First-principles data

According to rev-vdW-DF2//r2SCAN+rVV10, the reaction C4H10N* → C4H9* + HN* at a full inhibitor layer of butylamine (bound by BuNH2 → C4H10N* + ½ H2; 5.9 per nm²) on clean Mo(110) (cell footprint 1.54 nm²) (remark: r2SCAN+rVV10 missed its lab check on layers' densities and losses; the products may lie far above their lowest places) has a reaction energy before product desorption of -0.14 eV.
At the HSE06 on r2SCAN geometries level, an H atom (neighbours In at 2.27 Å (which has 4 O), In at 2.35 Å (6 O); nearest O at 2.10 and 2.27 Å) with the most spin in its sphere at interstitial H (charge 0; as H on metal; nearest metals In at 2.3 Å, Ga at 2.3 Å, In at 2.4 Å, Ga at 2.4 Å and Ga at 2.9 Å) in amorphous indium gallium zinc oxide with an atomic ratio of In:Ga:Zn = 2:2:1 (remark: a learned potential made the glass; this form is never the stable one in HSE06) shows a s-orbital spin population in the atom's PAW sphere of 0.309 electrons.